Computed values

formula	symmetry	system	theory	result
CuO(101)	P4_2/mmc	thickness t = 10.3 Å	DFT (LDA)	E_surf 0.96 J m⁻²
Mn2ZnAl(110)	P4/mmm	thickness t = 5.7 Å	DFT-PBE	mean density of states in a window of roughly ±0.2 eV centred on EF 0.788 states/eV per atom; spin polarization near the Fermi level -23.13 %; highest spin magnetic moment among all atomic sites 3.187 μB